crystal & symmetry & functional & result \\
\hline
NiCu2Sn4 & C2/m, No. 12 & r2SCAN meta-GGA & mean Bader charge (Ni) -0.47 e; mean Bader charge (Cu) -0.18 e; mean Bader charge (Sn) 0.21 e \\
Au4Sn2BiSb & I4/mmm, No. 139 & r2SCAN meta-GGA & mean Bader charge (Au) -0.67 e; mean Bader charge (Sn) 0.75 e; mean Bader charge (Bi) 0.65 e; mean Bader charge (Sb) 0.54 e \\
Na4ThS4 & C2/m, No. 12 & r2SCAN+rVV10 & mean Bader charge (Na) 0.85 e; mean Bader charge (Th) 2.36 e; mean Bader charge (S) -1.44 e \\
Ta2NbMn3 & P4/mmm, No. 123 & r2SCAN meta-GGA & mean Bader charge (Ta) 0.73 e; mean Bader charge (Nb) 0.76 e; mean Bader charge (Mn) -0.74 e \\
VRh2Pt8 & C2/m, No. 12 & r2SCAN meta-GGA & mean Bader charge (V) 1.46 e; mean Bader charge (Rh) 0.22 e; mean Bader charge (Pt) -0.24 e \\
Sc2CoNiGa & Imm2, No. 44 & r2SCAN meta-GGA & mean Bader charge (Sc) 1.49 e; mean Bader charge (Co) -1.23 e; mean Bader charge (Ni) -1.19 e; mean Bader charge (Ga) -0.57 e \\
Pd3Ge & Cmcm & r2SCAN meta-GGA & mean Bader charge (Pd) -0.19 e; mean Bader charge (Ge) 0.56 e \\
ScRh7 & Fm-3m, No. 225 & r2SCAN meta-GGA & mean Bader charge (Sc) 1.59 e; mean Bader charge (Rh) -0.23 e \\
CaCuMgF6 & C2/c, No. 15 & r2SCAN+U & mean Bader charge (Ca) 1.71 e; mean Bader charge (Cu) 1.45 e; mean Bader charge (Mg) 1.79 e; mean Bader charge (F) -0.83 e \\
ScRhPtGa & I-4m2, No. 119 & r2SCAN meta-GGA & mean Bader charge (Sc) 1.62 e; mean Bader charge (Rh) -0.76 e; mean Bader charge (Pt) -1.27 e; mean Bader charge (Ga) 0.41 e \\
Ba3Se4I2 & C2/c, No. 15 & r2SCAN+rVV10 & mean Bader charge (Ba) 1.47 e; mean Bader charge (Se) -0.73 e; mean Bader charge (I) -0.75 e \\
SrLaCuSbO6 & Pc & r2SCAN+U & mean Bader charge (Sr) 1.63 e; mean Bader charge (La) 2.17 e; mean Bader charge (Cu) 1.26 e; mean Bader charge (Sb) 3.01 e; mean Bader charge (O) -1.35 e \\
Fr2TlGdF6 & Fm-3m & r2SCAN meta-GGA & mean Bader charge (Fr) 0.93 e; mean Bader charge (Tl) 0.87 e; mean Bader charge (Gd) 2.29 e; mean Bader charge (F) -0.84 e \\
Y6Si2SbSe3 & C2/m & r2SCAN+rVV10 & mean Bader charge (Y) 1.75 e; mean Bader charge (Si) -2.12 e; mean Bader charge (Sb) -1.76 e; mean Bader charge (Se) -1.49 e \\
MnMoO4 & I-4 & r2SCAN+U+rVV10 & mean Bader charge (Mn) 1.61 e; mean Bader charge (Mo) 2.80 e; mean Bader charge (O) -1.10 e \\
Zr5Bi2 & C2/c, No. 15 & r2SCAN meta-GGA & mean Bader charge (Zr) 0.53 e; mean Bader charge (Bi) -1.32 e \\
SrPuIrO6 & P-31c, No. 163 & r2SCAN+U & mean Bader charge (Sr) 1.70 e; mean Bader charge (Pu) 2.56 e; mean Bader charge (Ir) 2.06 e; mean Bader charge (O) -1.05 e \\
Ho(IO3)3 & P2_1/c, No. 14 & r2SCAN meta-GGA & mean Bader charge (Ho) 2.32 e; mean Bader charge (I) 2.73 e; mean Bader charge (O) -1.17 e \\
ScNb5C6 & C2/m, No. 12 & r2SCAN meta-GGA & mean Bader charge (Sc) 1.71 e; mean Bader charge (Nb) 1.87 e; mean Bader charge (C) -1.84 e \\
CaInSnBi & Pmmm, No. 47 & r2SCAN+rVV10 & mean Bader charge (Ca) 1.34 e; mean Bader charge (In) -0.15 e; mean Bader charge (Sn) -0.46 e; mean Bader charge (Bi) -0.74 e \\
Ca6Pt2Ag & Immm, No. 71 & r2SCAN meta-GGA & mean Bader charge (Ca) 1.16 e; mean Bader charge (Pt) -2.47 e; mean Bader charge (Ag) -2.00 e \\
C11H14AuCl4NOS & P-1 & r2SCAN+rVV10 & mean Bader charge (Cl) -0.42 e \\
CrFeNi & I4mm, No. 107 & r2SCAN meta-GGA & mean Bader charge (Cr) 0.59 e; mean Bader charge (Fe) 0.03 e; mean Bader charge (Ni) -0.62 e \\
Pu7AsBr12 & R-3, No. 148 & r2SCAN+U & mean Bader charge (Pu) 1.53 e; mean Bader charge (As) -1.79 e; mean Bader charge (Br) -0.74 e \\
Mg2PdIn2 & I4_1/amd, No. 141 & r2SCAN meta-GGA & mean Bader charge (Mg) 1.47 e; mean Bader charge (Pd) -1.61 e; mean Bader charge (In) -0.66 e \\
MgNi3Al2 & P4/mmm, No. 123 & r2SCAN meta-GGA & mean Bader charge (Mg) 1.56 e; mean Bader charge (Ni) -1.78 e; mean Bader charge (Al) 1.89 e \\
BaMgBe2F8 & C2/m, No. 12 & r2SCAN meta-GGA & mean Bader charge (Ba) 1.77 e; mean Bader charge (Mg) 1.80 e; mean Bader charge (Be) 1.78 e; mean Bader charge (F) -0.89 e \\
Ag5GaAl2 & Pbam & r2SCAN meta-GGA & mean Bader charge (Ag) -0.39 e; mean Bader charge (Ga) -0.03 e; mean Bader charge (Al) 0.99 e \\
BaAg4Br6 & I-42m, No. 121 & r2SCAN+rVV10 & mean Bader charge (Ag) 0.47 e; mean Bader charge (Ba) 1.59 e; mean Bader charge (Br) -0.58 e \\
Rh4Si3Sb & Pm, No. 6 & r2SCAN meta-GGA & mean Bader charge (Rh) -0.73 e; mean Bader charge (Si) 0.78 e; mean Bader charge (Sb) 0.56 e \\
Al2O3 & C2/c & r2SCAN meta-GGA & mean Bader charge (Al) 2.58 e; mean Bader charge (O) -1.72 e \\
CrPdPt3 & C2/m & r2SCAN meta-GGA & mean Bader charge (Cr) 1.06 e; mean Bader charge (Pd) 0.05 e; mean Bader charge (Pt) -0.37 e \\